Computed values

We ran r2SCAN+rVV10 on CH3F adsorbed on bare Ge(100), with buckled dimers (p(2×2)) (coverage 0.78 per nm², intact) and found that its shortest interfacial F-Ge bond, adsorbate F to substrate Ge is 2.34 Å, its largest change in d(C–F) from the free to the adsorbed molecule is 0.037 Å and its largest change in d(C–H) from the free to the adsorbed molecule is -0.005 Å.